First-principles data

According to PBEsol ΔSCF on r²SCAN+rVV10 geometries, a surface Zr atom (bonded to 6 O, and to O of the adsorbate; 1.5 Å below the adsorbate-free surface's top heavy atom; one of 2 alike) beside intact adsorbed RuO4 on hydroxylated monoclinic ZrO<sub>2</sub>(-111) surface (4.5 bridging OH/nm²) (adsorbed at a surface density of 0.75 × 10¹⁴ per cm²) (remark: its lab check passed, but had no case like this; a bond of the surface opens; less sure for a transition metal in a compound) has a Zr 3d5/2 binding energy shift relative to the substrate peak of -0.02 eV.